r2SCAN+rVV10 run on MnPtO₄ in C2/m, no. 12 finished: shear modulus (Hill average) = 52.15 GPa, Young's modulus (Hill average) = 128.7 GPa, largest spin moment on one atom = 2.976 μB, Poisson's ratio (Hill average) = 0.234
PBEsol run on PbCd₄Te₅ in Imm2, no. 44 finished: calculated band gap = 1.21 eV
PET-OMat-S (machine-learned potential) run on Hf₂Si₅C₇ in R3m, no. 160 finished: volume = 12.1 Å³/atom
r2SCAN run on post-aragonite CaCO₃ in Pmmn, no. 59, under 8 GPa (remark: doubtful: the result may have an error that comes from the set-up or the analysis) finished: electron effective mass = 1.99 m_e
MACE-MPA-0 (machine-learned potential) run on AuCoS₂ in P6₃/mmc, no. 194 finished: shear modulus (Hill average) = 30.13 GPa, Young's modulus (Hill average) = 81.47 GPa, elastic constant C11 = 108.2 GPa, elastic constant C12 = 50.80 GPa, elastic constant C13 = 83.58 GPa, elastic constant C33 = 284.2 GPa
PBEsol run on Y₂Pb in P4/nmm, no. 129 (remark: doubtful: the average over energy may be far from the value at the Fermi level itself, and can even change the other way) finished: density of states within about 0.2 eV of the Fermi level = 0.720 states/eV per atom
HSE06 run on Bi₂GaSbTe₆ in P1, no. 1 (remark: doubtful) finished: hole mass (harmonic mean over directions) = 0.233 m_e
HSE06+D3 run on C₃I₃Sb₃ in R3̄c, no. 167, under 3 GPa finished: volume = 28.3 Å³/atom
r2SCAN run on Co₃CuNi₄ in Cm, no. 8 (remark: doubtful: it includes the strain energy of another functional's geometry) finished: formation energy = 0.04 eV/atom
rVV10 run on Zr₂Al₃ in Fdd2, no. 43, biaxially strained by -1% in the (001) plane finished: volume = 18.5 Å³/atom
PET-OMat-S (machine-learned potential) run on Co₄Al₃Si in P4/mmm, no. 123 finished: shear modulus (Hill average) = 84.66 GPa, Young's modulus (Hill average) = 220.0 GPa, elastic constant C11 = 256.4 GPa, elastic constant C12 = 147.5 GPa, elastic constant C13 = 154.0 GPa, elastic constant C33 = 223.2 GPa
TPSS run on SrAg₂Ga₃ in P6/mmm, no. 191 finished: formation energy = -0.30 eV/atom